(0001) face of beta-Si3N4 carrying 6.0 NH2 sites and 6.0 NH sites per nm², band of the symmetric N-H stretch of NH2 bonded to Si (one mode per cell) at the reacting site before the step N-MoF5* + NH3 → N-MoF4(NH2)* + HF (earlier: MoF6 binds at N-H and loses F as HF; one surface proton had also moved), cell area 1.5 nm² by PBEsol (remark: not checked against measurements) -> IR intensity per cell with the field normal to the surface 3.3 km/mol
Ni/Si-terminated NiSi(111) with adsorbed CH3C(O)CHC(CH2)O by rev-vdW-DF2 (remark: this method missed its lab check) -> energy of formation from CH4(g), H2O(g) and H2(g) 3.44 eV
AlSb in F-43m, Ge on Al's site by r²SCAN+rVV10 (remark: this charge state isn't settled) -> shortest Ge–Sb bond length, q = 0 2.71 Å, magnitude of the Ge displacement from its lattice site for defect charge 0 0.04 Å, shortest Ge–Sb bond length, q = -1 2.72 Å, magnitude of the Ge displacement from its lattice site for defect charge -1 1.78 Å
the gas-phase dissociative electron attachment e⁻ + P(O)H → PO⁻ + H by CCSD(T)//ωB97X-D3(BJ) (remark: not checked against measurements) -> thermochemical threshold Eth(0 K) 1.73 eV
m-HfO2, Au_i center, charge 0, spin 1/2, about C1 symmetry, nucleus: O with 3 Hf at 2.08 to 2.12 Å, 2.65 Å from the atom with the most spin by r²SCAN on HSE06 geometries (remark: this charge is never the stable one; in a test radical the isotropic part was over 25% off the all-electron value) -> Fermi contact hyperfine coupling a_iso of ¹⁷O -19.1 MHz, anisotropic ¹⁷O hyperfine coupling constant b (A∥ = a + 2b) -4.69 MHz
amorphous oxide with a metal composition of In:Ga:Zn = 3:1:2, O atom (bonded to 2 In, 1 Ga and 1 Zn at 1.88 to 2.19 Å), undefected host, quenched structure no. 7 by r²SCAN with semicore states (remark: such values missed their lab check; a learned potential made the glass) -> ¹⁷O quadrupolar coupling constant C_Q 2.39 MHz
bare NiAl(110), B atom (in B2H5; bonded to 3 H and B, and to Ni and Al of the surface) of reacted B2H6 (split into B2H5 (on Al and Ni) and H (on Ni)), coverage 1.08 per nm² by RPBE ΔSCF on r²SCAN+rVV10 geometries (remark: its lab check passed, but had no case like this; other products may be lower) -> binding energy of the B 1s photoemission line (zero at the Fermi level, calibrated using one measured line) 189.13 eV
reaction [WO2(OH)2(H2O)2] + H3PO4 ⇌ [WO2(H2PO4)(OH)(H2O)2] + H2O in aqueous solution, ligand, in any protonation state: phosphate by DLPNO-CCSD(T)/CBS//B3LYP-D4 plus ωB97M-V/SMD solvation with no outer waters (remark: not checked against measurements, and ωB97M-V/SMD's mean absolute error on binding constants is 8.1 log units) -> log Keq at 25 °C 3.7
gas-phase dissociation MgH(tBu)⁻ → Mg(tBu) + H⁻ by ωB97M-V//ωB97X-D3(BJ) (remark: not checked against measurements) -> dissociation energy (T = 0 K) 2.30 eV
4H-SiC in P63mc, #186, (P_Si + O_i) complex, 4H polytype, charge 0, spin 1/2, on the hexagonal site of Si, about Cs symmetry, nucleus: P with 1 O at 1.59 Å and 3 C at 1.81 to 1.83 Å, part of the defect and with the most spin by DD-PBE0 on HSE06 geometries (remark: this charge is never the stable one) -> spin density integrated over the atom's Voronoi cell 0.292 electrons
Mo-for-Rh substitution at the Σ5 (310)[001] symmetric tilt grain boundary in RhAl of CsCl type, Γ = 1/0.84 atoms/nm² by RPBE (remark: not checked against measurements) -> Rice-Wang change in work of separation per solute atom, solute left in its as-cleaved position (negative if embrittling) 1.28 eV
H-covered Ge(001)-2×1, with one Sb atom as the first atom's partner in its dimer, reaction H* + H* → H2(g) (recombinative desorption) at neighbouring atoms of two dimers in one row (Ge-H and Ge-H), no H on Sb, 2.56 nm² cell by transition-state theory on HSE06-D3(BJ)//r²SCAN+rVV10 (remark: r2SCAN+rVV10 missed its lab check on barriers) -> log k (base 10, s⁻¹), 300 °C -1.5, log k (base 10, s⁻¹), 400 °C 0.7, log k (base 10, s⁻¹), 500 °C 2.3
HF-mediated Si–N bond cleavage in the Si(NH2)3-N(SiH3)2 cluster model of SiN_x in water, with 3 extra explicit water molecules and 1 M etchant, via an associative route by ωB97M-V/SMD//B3LYP-D4 (remark: this method missed its lab check) -> relative Gibbs energy of the pre-reactive complex (25 °C, separated reactants as zero) 8.0 kJ mol⁻¹, relative Gibbs energy of TS1 (Si-F formation, 25 °C, separated reactants taken as zero) 11.2 kJ mol⁻¹, Gibbs energy change from the separated reactants to the first intermediate (adduct) at 25 °C -35.3 kJ mol⁻¹, relative Gibbs energy of TS2 (2 H transfers, 25 °C, separated reactants = 0) 6.1 kJ mol⁻¹, G(INT2, adduct) − G(separated reactants) at 25 °C 0.6 kJ mol⁻¹, Gibbs energy ΔG of transition state 3 (silicon–oxygen bond formation) at 25 °C with respect to the reactants at infinite separation 23.9 kJ mol⁻¹
electron-impact ion-pair formation from gas-phase AgCl(C2H4) giving Ag(C2H4)⁺ and Cl⁻ by CCSD(T)//ωB97X-D3(BJ) (remark: not checked against measurements) -> thermochemical threshold Eth(0 K) 6.75 eV
a polycrystalline fluorite CoSi2 interconnect line with a 1 nm nonconducting liner, trench twice as deep as wide, 295 K, diffuse walls, grains as long as the conductor is wide by PBEsol + a Boltzmann-Landauer line model (remark: not checked against measurements; some of the line model's inputs missed their lab checks; the grain boundaries' resistance may not be converged; a grain boundary is taken without spin, though a magnetic state lies lower; the grain boundaries' resistance may depend on the cell) -> R/L (w_trench = 8 nm) 6270 Ω/μm, R/L (w_trench = 10 nm) 2930 Ω/μm, R/L (w_trench = 15 nm) 819 Ω/μm, R/L (w_trench = 20 nm) 352 Ω/μm, R/L (w_trench = 50 nm) 31.1 Ω/μm, R/L (w_trench = 12 nm) 1630 Ω/μm
peroxide O-O dimer (self-trapped holes, defect charge +2) in amorphous Ga-Zn-O (1:2 Ga:Zn), on atoms at most a few Å from an O site at the VB maximum, starting bond distances to Ga/Zn/Zn = 1.82/1.90/1.92 Å, EC − EF = 0, ref. perfect film by HSE06 (relaxed in HSE06) (remark: a learned potential made the glass; not checked against measurements, and a related check on crystals missed; one site in one model) -> formation energy at charge +2 3.83 eV
CH3CH2CH* → CH3CH2C* + H* on Ir(111) by optB88-vdW//rev-vdW-DF2 (remark: the same calculation in rev-vdW-DF2 missed its lab check; the saddle is mainly another motion than the bond's breaking) -> intrinsic activation energy of the surface step, from the adsorbed reactant 0.05 eV
hydroxylated α-cristobalite SiO2(101) (4.9 single silanols/nm²) after adsorption of 0.6 HF/nm², 1.63 nm² surface cell by r²SCAN+rVV10 -> ΔE_vac vs. the unmodified surface (referenced to the potential deep in the slab) 0.16 eV
vacuum-separated Hf0.5Zr0.5O2 (112) slab containing 8 cation planes and constructed from the tetragonal structure (space group P42/nmc), orientation referred to a 3.6 Å × 3.6 Å × 5.2 Å cell, cation planes alternately Hf and Zr, peroxide formed by adding 1 O per 37 Å² to each face by r²SCAN+rVV10 (remark: not checked against measurements) -> average bond length d_avg in cation layer 1 from the surface (mean of both sides of the slab) 2.109 Å, average bond length d_avg in cation layer 2 from the surface (mean of both sides of the slab) 2.146 Å, average bond length d_avg in cation layer 3 from the surface (mean of both sides of the slab) 2.178 Å, average bond length d_avg in cation layer 4 from the surface (mean of both sides of the slab) 2.130 Å
cubic calcium fluoride (CaF2) in Fm-3m, #225, Ga_Ca center by r2SCAN (remark: this charge state isn't settled) -> m_loc(Ga), q = -4, PAW-sphere projection 0.22 μ_B
interstitial N in a stack of amorphous HfO2 sandwiched between Ti3AlC(001) electrodes, in the outermost atomic layer of the electrode at interface 1, areal density 7.2×10¹³ cm⁻² by r2SCAN (remark: one site in one model; not checked against measurements) -> formation energy with EF at the electrode Fermi level, relative to N2 molecules -3.01 eV
amorphous Al2O3 with 7.2 OH per nm², reaction [C5H7O2]* + MoCp2H2 → H* + [C5H7O2]MoH(C5H5)2 (MoCp2H2 = bis(cyclopentadienyl)dihydridomolybdenum) at a full inhibitor layer of acetylacetone (enol) (bound by Hacac + OH* → C5H7O2* + H2O; 3.6 per nm²), 1.11 nm² cell by rev-vdW-DF2//r²SCAN+rVV10 (remark: not checked against measurements; from a constrained structure, not a true saddle; one patch of a glass that a learned potential made; the slab has a lower form) -> saddle-point energy relative to the isolated reactants 8.22 eV, reaction barrier from the adsorbed state 8.78 eV
Al(C2H5)I(a) → AlI(a) + C2H5(a) at the Al-terminated Al3Ta(110) surface by rev-vdW-DF2 (remark: this method missed its lab check; the saddle has no imaginary mode on a rigid slab) -> intrinsic activation energy of the surface step, from the adsorbed reactant 0.82 eV
Pca2₁ HfO2 with 3.12% Sr on cation sites, compensated by vacancies on 1.56% of O sites, (001) film, equibiaxial strain 0%, one SQS realization, cell contents Hf31SrO63 by LDA (remark: not checked against measurements) -> unit-cell dimension a 5.193 Å, b lattice parameter 4.982 Å, cell parameter c 5.020 Å
clean (110) surface of molybdenum, reaction MoCl5 → MoCl4* + Cl* at a full inhibitor layer of butanethiol (bound by BuSH → C4H9S* + ½ H2; 5.9 per nm²), 1.54 nm² supercell by r²SCAN+rVV10 (remark: not checked against measurements; the inhibitors move aside, over an unknown barrier) -> ΔEr for forming the adsorbed products from the non-interacting reactants -1.52 eV
alpha-GaN, Pt_Ga center, charge 0, spin 3/2, about C3v symmetry, nucleus: N with 3 Ga at 1.93 to 1.94 Å and 1 Pt at 2.10 Å, 2.1 Å from the atom with the most spin, mean of 4 alike by HSE06 -> p contribution to the site's PAW-sphere spin magnetisation 0.185 electrons
clean Si(001)-2×1 with rebonded SB steps, reaction SiHCl3(g) → SiCl3* + H* (dissociative adsorption) at two neighbouring rebonded atoms at a step's foot (bare Si and bare Si), 4.73 nm² cell by transition-state theory on RPBE//r²SCAN+rVV10 (remark: r2SCAN+rVV10 missed its lab check on barriers; a structure isn't fully relaxed; its electronic state is in doubt; the steps were kept buckled, though a level form with spins is lower in some methods) -> log10 of the gas-surface reaction rate in s⁻¹ per free site at a reactant gas pressure of 1 Torr and 400 °C -1.9, log10 of the gas-surface reaction rate in s⁻¹ per free site at a reactant gas pressure of 1 Torr and 600 °C -1.1, log10 of the gas-surface reaction rate in s⁻¹ per free site at a reactant gas pressure of 1 Torr and 800 °C -0.5, log10 of the gas-surface reaction rate in s⁻¹ per free site at a reactant gas pressure of 1 Torr and 1000 °C -0.1
gas-phase ion-pair formation e⁻ + GaMeI → GaMe⁺ + I⁻ + e⁻ by CCSD(T)//ωB97X-D3(BJ) (remark: not checked against measurements) -> thermochemical threshold Eth(0 K) 6.56 eV
tetragonal tungsten silicide (WSi2) in I4/mmm, #139, vacancy-mediated Cu diffusion, substituting for Si, as a complex with a vacant Si site by optB86b-vdW on r²SCAN geometries (remark: the same calculation in r2SCAN missed its lab check; may not be converged with the cell's size) -> diffusion activation energy at constant vacancy concentration 1.04 eV
gas-phase silylation Cu(dmap)2 + SiH4 → Cu(SiH3)(dmap) + Hdmap, Hdmap: 1-dimethylamino-2-propanol, dmap: 1-dimethylamino-2-propoxide by r²SCAN-D4//ωB97X-D3(BJ) (remark: not checked against measurements) -> ΔHr(T = 298 K) 109.5 kJ mol⁻¹
gas-phase addition reaction of VOCl3 with CH3OH giving V(CH3O)(OH)Cl3 by transition-state theory with Eckart tunneling on PBE0-D3(BJ)//ωB97X-D3(BJ) (remark: not checked against measurements; may be far slower at low pressure) -> base-10 logarithm of the limiting high-pressure rate constant k∞ in cm³ molecule⁻¹ s⁻¹ at 100 °C -29.0, base-10 logarithm of the limiting high-pressure rate constant k∞ in cm³ molecule⁻¹ s⁻¹ at 200 °C -26.0, base-10 logarithm of the limiting high-pressure rate constant k∞ in cm³ molecule⁻¹ s⁻¹ at 300 °C -24.0, base-10 logarithm of the limiting high-pressure rate constant k∞ in cm³ molecule⁻¹ s⁻¹ at 400 °C -22.5
amorphous oxide with a metal composition of In:Ga:Zn = 2:2:1, O atom (bonded to 2 Ga and 1 Zn; 2.80 Å from the defect) at interstitial H (charge -1; as H on metal; nearest metals Zn at 1.6 Å, In at 1.9 Å, In at 3.0 Å, Zn at 3.3 Å and Zn at 3.3 Å) by r2SCAN (remark: not checked against measurements; a learned potential made the glass; usually not the lowest form at this charge; includes a lasting rearrangement of the glass; without the cell's charged background, about 0.2 eV higher per unit of positive charge; with the core hole its sign may differ) -> initial-state contribution to the O 1s binding energy shift from the average over O atoms in the defect-free film -0.49 eV, initial-state ΔBE(O 1s) vs. the same atom without the defect -0.10 eV